Calculated properties

r2SCAN gives ZnAl2SiAs4 (I-4) an ε_elec from r2SCAN of 9.40. r2SCAN gives NdInO3 (neodymium indate) (P63cm) an ε_elec from r2SCAN of 4.17. r2SCAN gives BeGaBSe4 (I-4) an ε_elec from r2SCAN of 6.71. r2SCAN gives platinum tin oxide (PtSnO4) (P2/m) an ε_elec from r2SCAN of 6.54. r2SCAN gives ordered Sn0.5Si0.5O2 (I41/amd) an ε_elec from r2SCAN of 3.59. r2SCAN predicts that CsAlSe2 (C2/c) has an ε_elec from r2SCAN of 3.63. r2SCAN predicts that Tl2SeO3 (P-3) has an ε_elec from r2SCAN of 4.59. r2SCAN predicts that orthorhombic ZnGeN2 (Pna21) has an ε_elec from r2SCAN of 5.49. r2SCAN gives RbCu2I2Br (Imm2) an ε_elec from r2SCAN of 4.23. r2SCAN gives Cu2O3 (copper(III) oxide) (Fdd2) an ε_elec from r2SCAN of 15.45. r2SCAN gives ordered MgIn2Se1.5S2.5 (Cm) an ε_elec from r2SCAN of 6.79. r2SCAN predicts that LiSrVO4 (lithium strontium vanadate) (I-4) has an ε_elec from r2SCAN of 3.25. r2SCAN predicts that Cs3CuSiTe3Se (Cm) has an ε_elec from r2SCAN of 4.41. r2SCAN gives Ca4SbBr5 (I41/amd) an ε_elec from r2SCAN of 3.98. r2SCAN predicts that BaGeSi (P3m1) has an ε_elec from r2SCAN of 11.10. r2SCAN gives wurtzite aluminum antimonide an ε_elec from r2SCAN of 10.00. Experimentally, AlSb (F-43m) has an electronic permittivity of 10.2 (optical dielectric constant).